Formula & Symmetry & Case & Method & Remark & Result \\
\hline
SrAgBi & I41md & - & SCAN+rVV10 & - & calculated band gap E$_g$ 0.00 eV \\
AlBeInSe$_4$ & I$\bar{4}$ & - & BEEF-vdW & - & m$_e$* 0.18 m0 \\
Ba$_4$O$_5$Zn & I4 & - & DFT (PBEsol) & - & hole effective mass m$_h$* harmonically averaged over directions 1.441 m0 \\
CaO2 & Pna21 & -2% biaxial strain in the (001) plane & r2SCAN meta-GGA & - & ε(0) 8.7 \\
Ni$_2$RuSi$_3$ & P4/mmm & lattice parameters set to RuNi$_2$Ga$_3$ values & r2SCAN meta-GGA & - & average DOS within approximately ±0.2 eV of the Fermi level 0.291 states/eV per atom \\
AlAsO$_6$Sr$_2$ & Fm$\bar{3}$m & under uniaxial strain of +1% in the [111] direction & AM05 & - & calculated band gap E$_g$ 1.38 eV \\
CdPb$_2$Se$_4$Sn & R3m & under uniaxial strain of +1.6% in the [0001] direction & r2SCAN meta-GGA & - & calculated direct gap E$_g$,dir 0.603 eV \\
ordered Al$_{0.5}$Ga$_{0.5}$Co & Fm$\bar{3}$m & - & DFT (PBEsol) & without LO-TO splitting & highest optical phonon frequency at Γ 342 cm⁻¹ \\
LaPPt & I4$_1$md & - & HSE12s & - & calculated band gap E$_g$ 0.00 eV \\
LiS$_2$Y & I4$_1$/amd & (001) biaxial strain, ε$_∥$ = +1.6%, ε$_⊥$ = 0 & DFT (PBEsol) & - & E$_{strain}$ 5.897 meV/atom; avg. in-plane stress (+ = tension) 2.840 GPa \\
ordered Si$_{0.5}$Ge$_{0.25}$Sn$_{0.25}$ & P3m1 & ε$_{biax}$ = -1% in the (10$\bar{1}$0) plane & GFN1-xTB (tight binding) & - & E$_{strain}$ 2.102 meV/atom; avg. in-plane stress (+ = tension) -1.374 GPa \\
Al$_2$NiPt & P4/mmm & lattice parameters set to RuPtAl$_2$ values & optPBE-vdW & without LO-TO splitting & highest optical phonon frequency at Γ 297 cm⁻¹ \\
Hf$_2$NSc & Cmmm & - & HSE06 hybrid DFT & - & average DOS within approximately ±0.2 eV of the Fermi level 0.547 states/eV per atom; average v$_F$ 4.280 10⁵ m/s; Voigt–Reuss–Hill shear modulus 55.72 GPa; modulus of elasticity (Hill average) 145.2 GPa; Hill-averaged Poisson ratio 0.303; isotropic aggregate V$_P$ 4.514 km s⁻¹ \\
In$_5$N$_4$P & R3m & at a pressure of 10 GPa & HSE06 hybrid DFT & - & volume per atom 16.0 Å3/atom \\
BaCu2TiTe3Se & P1 & - & DFT (PBEsol) & - & frequency of the lowest Γ-point optical mode (negative values denote imaginary frequencies) 19.67 cm⁻¹ \\
AgTi & Pmma & ε$_{biax}$ = -1.2% in the (010) plane & HSE06 hybrid DFT & - & average DOS within approximately ±0.2 eV of the Fermi level 0.563 states/eV per atom; spin polarisation near the Fermi level -11.75 %; largest local magnetic moment (spin contribution) 1.274 μB; E$_{strain}$ 2.153 meV/atom; avg. in-plane stress (+ = tension) -1.879 GPa \\
Sr2K2NiO2Se2 & I4/mmm & - & DFT (PBEsol) & - & elastic modulus C$_{13}$ 39.24 GPa; elastic modulus C$_{33}$ 76.17 GPa; elastic modulus C$_{44}$ 26.87 GPa; Hill-averaged Poisson ratio 0.335 \\
Pt2AlGaGe2 & P-4m2 & - & r²SCAN+SOC & - & average DOS within approximately ±0.4 eV of the Fermi level 0.272 states/eV per atom; ΔE$_{mix}$ vs. F$\bar{4}$3m PtAlGe and F$\bar{4}$3m PtGaGe -0.453 meV/atom \\
S$_4$SnSr$_2$ & Ama2 & - & HSE06 hybrid DFT & - & calculated band gap E$_g$ 3.64 eV \\
HfTiS4 & Pmn21 & - & PET-OMat-S (machine-learned potential) & - & ΔE$_f$ -1.30 eV per atom \\
Ba$_3$Br$_2$Cl$_4$ & Amm2 & - & r2SCAN meta-GGA & - & ε(0) 12.3 \\
strontium hexafluorotitanate & Fm$\bar{3}$m & lattice parameters set to SrSnF$_6$ values & HSE06 hybrid DFT & - & calculated direct gap E$_g$,dir 7.015 eV \\
Nb2MoZn & P4/mmm & -2.25% uniaxial strain along [110] & HSE06 hybrid DFT & - & calculated band gap E$_g$ 0.00 eV \\
ordered Ag$_2$ZnSn$_{0.5}$Ge$_{0.5}$S$_4$ & P1 & - & HISS & - & m$_e$* 0.22 m0 \\
AsCsS$_2$ & R$\bar{3}$m & - & vdW-DF-C09 & - & hole effective mass m$_h$* harmonically averaged over directions 0.543 m0 \\
Al$_3$BP$_4$ & R3m & - & r2SCAN meta-GGA & - & calculated direct gap E$_g$,dir 1.430 eV \\
Ga$_2$GeTe & I$\bar{4}$2d & - & r2SCAN meta-GGA & - & hole effective mass m$_h$* harmonically averaged over directions 0.099 m0 \\
Ta2Ga & P63/mmc & - & r2SCAN meta-GGA & - & average DOS within approximately ±0.2 eV of the Fermi level 0.671 states/eV per atom; elastic modulus C$_{11}$ 234.2 GPa; elastic modulus C$_{12}$ 234.0 GPa; elastic modulus C$_{13}$ 100.2 GPa; elastic modulus C$_{33}$ 400.1 GPa; elastic modulus C$_{44}$ 45.71 GPa \\
Cd$_4$Se$_3$SnTe$_2$ & R3m & - & PET-OMAD-S (machine-learned potential) & - & ΔE$_f$ -0.38 eV per atom \\
LiTiRhSi & F-43m & - & DFT (PBEsol) & - & bulk modulus K 167 GPa \\
CuIrLa & P$\bar{6}$m2 & - & PET-OMat-S (machine-learned potential) & - & frequency of the lowest Γ-point optical mode (negative values denote imaginary frequencies) 81.34 cm⁻¹ \\
molybdenum diphosphide & Cmc2$_1$ & - & PET-MAD-S 1.6 (machine-learned potential) & - & frequency of the lowest Γ-point optical mode (negative values denote imaginary frequencies) 198.6 cm⁻¹ \\